[PBE0] Pb2Te7O16 (C2): theoretical minimum direct energy gap = 4.85 eV, bandgap calculated with spin–orbit coupling (SOC) = 4.66 eV, crystallographic density D_x = 5.84 g/cm^3, energy relative to the most stable decomposition products = 48 meV/atom
[DFT (r2SCAN)] rhombohedral Ta3N (R-3c, No. 167), (10-11)-oriented surface: workfunction = 3.6 eV
[hybrid DFT (HSE06)] orthorhombic PbSe4 (P212121, No. 19): theoretical minimum direct energy gap = 1.70 eV, bandgap calculated with spin–orbit coupling (SOC) = 1.58 eV
[r2SCAN+U] orthorhombic CrF2 (Pbcn, No. 60): compression modulus = 57 GPa